Task: estimate the r2SCAN result for AcPb3 (space group Pm-3m).
Answer: volume 32.2 Å³/atom

Task: estimate the r2SCAN result for Pt5Al2O4 (space group R-3m, rhombohedral).
Answer: volume 11.9 Å³/atom

Q: What does r2SCAN give for Ag2CdSiO4 (space group I-4, tetragonal)?
A: The formation energy is -1.46 eV/atom.

Q: What does r2SCAN+rVV10 give for the (100) surface of DyS2 (space group P21/c) (remark: 4f levels left out)?
A: The ionization energy is 5.85 eV.

Q: What does Meep, on r2SCAN with the gap of HSE06 give for Ca4LaBi3O (space group P4/mmm, tetragonal)?
A: The wire-grid extinction ratio at 365 nm is 25.9 dB and the wire-grid transmittance at 365 nm is 66 %.

Task: estimate the r2SCAN result for SrGeSi4 (space group P-3m1, trigonal).
Answer: shear modulus 51 GPa and Young's modulus 124 GPa

Q: What does r2SCAN+rVV10 give for Ti2Nb (space group P-3m1)?
A: The net magnetic moment is 0.00 μB/atom.

Task: estimate the r2SCAN result for K2SnSi3As6 (space group C2/c, monoclinic).
Answer: cohesive energy 3.36 eV/atom

Q: What does r2SCAN give for Cs2VSe3 (space group Cmcm, orthorhombic) (remark: the magnetic order is undecided)?
A: The largest atomic moment is 1.13 μB, the magnetisation is 0.06 T and the lead of parallel spins over the best other order is 0.0 meV per magnetic atom.

Task: estimate the HSE06 result for BaNb2O6 (space group Pbcn) (temperature: 300).
Answer: lattice thermal conductivity along c at 300 K by the Boltzmann equation in HSE06 2.93 W/(m K)

Q: What does Boltzmann equation in PET-MAD, on a structure that the potential relaxed and DFT didn't, with Al's mass set to 114.8 give for ZnAlBiTe (space group R3m, rhombohedral) (temperature: 300, mass of: Al, mass: 114.8)?
A: The share of the lattice thermal conductivity that is tunnelling between modes at 300 K by the Boltzmann equation in a learned potential, with one element's mass changed is 0.54 %, the share of the heat-carrying phonons' scattering that is by four-phonon collisions at 300 K by the Boltzmann equation in a learned potential, with one element's mass changed is 17.4 %, the free path beyond which half of the heat is carried at 300 K by the Boltzmann equation in a learned potential, with one element's mass changed is 267.2 nm, the lattice thermal conductivity along a at 300 K by the Boltzmann equation in a learned potential, with one element's mass changed is 13.17 W/(m K), the lattice thermal conductivity along b at 300 K by the Boltzmann equation in a learned potential, with one element's mass changed is 13.17 W/(m K) and the lattice thermal conductivity along c at 300 K by the Boltzmann equation in a learned potential, with one element's mass changed is 11.07 W/(m K).

Task: estimate the HSE06 result for Ag3TaS4 (space group Pmn21, orthorhombic).
Answer: calculated band gap 2.35 eV

Q: What does r2SCAN, with independent particles give for Sc4As3Se (space group Pm-3m, cubic)?
A: The film's extinction coefficient k at 365 nm is 1.92 and the film's refractive index n at 365 nm is 2.96.

Q: What does r2SCAN give for PbPt3O6 (space group Cmmm, orthorhombic)?
A: The net magnetic moment is 0.00 μB/atom.

Task: estimate the r2SCAN result for Na9Ho8F33 (space group P1).
Answer: shear modulus 21 GPa and Young's modulus 56 GPa

Q: What does r2SCAN give for ZnSc9N10 (space group P4/m, tetragonal)?
A: The formation energy is -1.89 eV/atom.

Task: estimate the r2SCAN result for the La3Cu3BiSb3 (0 2 1) surface (space group C2, monoclinic) (remark: may be polar).
Answer: surface energy 1.00 J/m2

Task: estimate the an independent-particle absorption spectrum (r2SCAN, shifted to HSE06's gap) result for ScPSe4 (space group C2/m, monoclinic).
Answer: calculated height of the onset of absorption above the band gap 0.54 eV

Task: estimate the HSE06 result for AgCuAl2Te4 (space group I-42m).
Answer: formation energy -0.48 eV/atom

Task: estimate the r2SCAN+rVV10 result for the (101) surface of LiAgInAlSe4 (space group I-4).
Answer: surface energy 0.53 J/m2

Task: estimate the PBEsol result for NaCa3Bi3 (space group R3c, rhombohedral).
Answer: net magnetic moment 0.00 μB/atom

Task: estimate the Boltzmann equation in r2SCAN+rVV10 result for K3V5O14 (space group P-1, triclinic) (temperature: 300).
Answer: mean lattice thermal conductivity in r2SCAN with dispersion forces at 300 K 0.61 W/(m K), lattice thermal conductivity in its worst direction at 300 K by the Boltzmann equation in r2SCAN 0.50 W/(m K), ratio of the best direction's lattice thermal conductivity to the worst's at 300 K by the Boltzmann equation in r2SCAN 1.46, mean width of the phonons, as a share of their frequency, at 300 K by the Boltzmann equation in r2SCAN 5.22 % and share of the lattice thermal conductivity that is tunnelling between modes at 300 K by the Boltzmann equation in r2SCAN 44.18 %

Q: What does r2SCAN's bands with HSE06's correction to the gap (with spin-orbit coupling) give for In3GaO6 (space group R3, rhombohedral) (temperature: 300, carriers: electrons, doping: 19)?
A: The calculated band gap with spin-orbit coupling is 3.05 eV.

Task: estimate the r2SCAN result for the PtBe4Al (0001) surface (space group P63mc, hexagonal).
Answer: surface energy 1.29 J/m2